Task: estimate the r2SCAN meta-GGA result for Sm3InN (Pm-3m).
Answer: colour CIELAB (L*) 80, colour CIELAB (a*) 4, colour CIELAB (b*) 5 and colour CIELAB (C*) 7

Q: What does r2SCAN meta-GGA give for tetragonal Mg-Pd-In compound Mg5Pd4In4 (I4/m, #87)?
A: The colour CIELAB (L*) is 84, the colour CIELAB (a*) is 4, the colour CIELAB (b*) is -3 and the colour CIELAB (C*) is 5.

Task: estimate the r2SCAN meta-GGA result for rhombohedral scandium silver carbide Sc2AgC (R-3m, #166).
Answer: colour CIELAB (L*) 73, colour CIELAB (a*) -1, colour CIELAB (b*) 7 and colour CIELAB (C*) 7

Q: What does r2SCAN meta-GGA give for tetragonal Hf-Ru-Al compound HfRu5Al4 (P4/mmm, #123)?
A: The colour CIELAB (L*) is 67, the colour CIELAB (a*) is -3, the colour CIELAB (b*) is -5 and the colour CIELAB (C*) is 6.